Simulation summary

At the ωB97M-V/SMD//B3LYP-D4 level, the first intermediate in the aqueous cleavage of the Si-Sb bond of SiH2(OH)-SbH2 (a cluster model of antimony-doped silicon) by F⁻ with NH4⁺ (3 further explicit waters, etchant at 1 mol/L, its parts already together, associative path; at this point: adduct) shows a WBI(Si–Sb_leaving) of 0.65, an IAO partial charge of the central Si of 1.13 e, a q_IAO(leaving Sb) of -0.20 e and a Wiberg bond order of the new Si–F bond of 0.42.